formula & space group & theory & remark & semilocal ionisation energy [eV] & semilocal electron affinity [eV] \\
\hline
cubic perovskite AlLaO₃(110) slab & - & r2SCAN+rVV10 & about 1.5 eV less on a face of like energy; the crystal distorts in a learned potential & 6.77 & 2.78 \\
BaN₄P₂(10-12) slab & #182 & r2SCAN+rVV10 & about 0.3 eV less on a face of like energy; a learned potential puts a cut that couldn't be used 0.35 J/m² lower & 5.10 & 1.90 \\